DFT results

According to r2SCAN+rVV10, one N atom on free-standing monolayer 1H-WS2 with one S vacancy in the upper face (remark: a lower path may be missing; the atom probably desorbs more easily than it passes) has a zero-point correction to the barrier to pass through the sheet from where it lands (from above) of -0.03 eV.